Calculated properties

Task: estimate the binary-encounter-Bethe (BEB) theory on Hartree-Fock orbitals with an ωB97M-V threshold result for gaseous S2 (name: disulfur) (remark: not checked against measurements).
Answer: total electron-impact ionization cross section at 10 eV 0.106 Å², total electron-impact ionization cross section at 12 eV 0.589 Å², total electron-impact ionization cross section at 15 eV 1.60 Å², total electron-impact ionization cross section at 20 eV 3.37 Å², total electron-impact ionization cross section at 30 eV 5.52 Å² and total electron-impact ionization cross section at 50 eV 6.96 Å²